First-principles data

Compound, Space group, Case, Method, Remark, Result
CsAg2RhF6, "R-3, No. 148", -, LDA, doubtful: it includes the strain energy of another functional's geometry, formation energy from the elements -1.6 eV/atom
Zn2SnGeP4, I-4, +2.4% shear strain between [100] and [001], HSE, -, calculated smallest valence-to-conduction band gap at the same k-point 1.908 eV
CdBiO2I, "I4mm, No. 107", -, rMGGAC, -, strong optical absorption onset E_onset at 10 μm⁻¹ 3.651 eV; reflectance R at λ = 589 nm 18.12 %; real refractive index (589 nm) 2.482; extinction coefficient at 589 nm 0.000; real refractive index (193 nm) 2.092; extinction coefficient at 193 nm 1.516
Na2SrPbBr6, R3, -, r²SCAN, without LO-TO splitting, highest optical phonon frequency at Γ 156 cm⁻¹
In2GaAl2P5, "I-4m2, No. 119", -, GGA-PBEsol, -, hole effective mass (harmonic mean over directions) 0.243 m_e; arithmetic mean of the Voigt and Reuss shear moduli 40.31 GPa; E_Hill 103.1 GPa; elastic stiffness c11 140.1 GPa; elastic stiffness c12 34.17 GPa
Cu4S3O, "I-42m, No. 121", at a pressure of 2.5 GPa, HSE, -, average volume per atom 16 Å3/atom
Ca3P2O8, "C2/m, No. 12", -, GGA-PBEsol, doubtful: it relaxed to a cell whose proportions differ from the given one's by over 8%, calculated VBM–CBM gap 5.6 eV
Fr2NaBiH2F4, "I4/mmm, No. 139", -, HSE, -, lowest q = 0 optical phonon frequency ν_opt (minus sign if imaginary) 46.45 cm⁻¹
scheelite-type calcium molybdenum oxide, "I4_1/a, No. 88", uniaxial [001] strain of +2%, r²SCAN, -, E(ε) − E(0) 1.680 meV atom⁻¹; uniaxial stress σ (positive in tension) 2.041 GPa
NbSi, "Pm-3m, No. 221", -, WC, -, electronic DOS in a window of about ±0.2 eV centered on the Fermi energy 0.798 states/eV per atom; mean magnitude of the group velocity on the Fermi surface 4.766 10⁵ m/s
Ta2WVC2, Pm, -, HSE, -, calculated VBM–CBM gap 0.0 eV
MgCuZn2, P63/mmc, -, HSE, -, electronic DOS in a window of about ±0.2 eV centered on the Fermi energy 0.194 states/eV per atom
AuSn2Bi3, "Cc, No. 9", -, r²SCAN, -, average volume per atom 37 Å3/atom
Ca2RhCuGa, "Imm2, No. 44", -, HISS, -, calculated VBM–CBM gap 0.0 eV
CaBiAsO6, P312, -1% biaxial strain in the (11-20) plane, MACE-MPA-0+D3(BJ) (machine-learned potential), -, average volume per atom 13 Å3/atom
Ta4Nb3, "P6/mmm, No. 191", -, v2-sregTM, -, calculated VBM–CBM gap 0.0 eV
Hf4N, "Pm-3m, No. 221", uniaxial [001] strain of -0.75%, revTPSS, -, average volume per atom 18 Å3/atom
ZrAgZn, P-6m2, -, LAK, -, average volume per atom 19 Å3/atom
Au3Cu, "Pm-3m, No. 221", "(110) in-plane biaxial strain of +2%, no out-of-plane cell relaxation", r²SCAN, "doubtful: the k-mesh, or the interpolation on it, may be too coarse", electronic DOS in a window of about ±0.2 eV centered on the Fermi energy 0.324 states/eV per atom; mean magnitude of the group velocity on the Fermi surface 9.193 10⁵ m/s
Be2CdHgTe4, I-4, -, GGA-PBEsol, -, formation energy from the elements -0.3 eV/atom
TiVC, "P4/nmm, No. 129", -, r²SCAN, -, electronic DOS in a window of about ±0.2 eV centered on the Fermi energy 0.706 states/eV per atom; free-carrier plasma energy averaged over all directions 4.233 eV; in-plane Drude plasma frequency 4.453 eV; c-axis Drude plasma frequency 3.755 eV; ρ × λ (directional average) 9.507 10⁻¹⁶ Ω m²; resistivity–mean free path product in the basal plane 8.810 10⁻¹⁶ Ω m²
MgLa3O, Pm-3m, -, GGA-PBEsol, -, incompressibility 62 GPa
BaCaZnBi2, Cmc21, -, r²SCAN, -, average volume per atom 33 Å3/atom
Cd3ZnS2Te2, "P3m1, No. 156", at a pressure of 6 GPa, PET-MAD-S 1.6 (machine-learned potential), -, lowest q = 0 optical phonon frequency ν_opt (minus sign if imaginary) 18.86 cm⁻¹